Simulation summary

DFT-LDA predicts that the (010) surface of SrSnS3 (Pnma) (5.8 Å film) (remark: doubtful: it includes the strain energy of another functional's geometry) has a surface energy γ of 0.79 J m⁻².